With rev-vdW-DF2, we obtain for SnZnO2 (tin zinc oxide) [Imma, No. 74] a formation energy per atom of -1.29 eV atom⁻¹. Calculations on BaCdF4 (barium cadmium fluoride) [R-3m, No. 166] with PBEsol yield a formation energy per atom of -2.94 eV atom⁻¹. With PBEsol, we obtain for ordered PbSi0.5Ge1.5 [P3m1, No. 156] a formation energy per atom of 0.26 eV atom⁻¹. Calculations on PtAg4 intermetallic [Immm, No. 71] with SevenNet-l3i5 (machine-learned potential) yield a formation energy per atom of 0.02 eV atom⁻¹.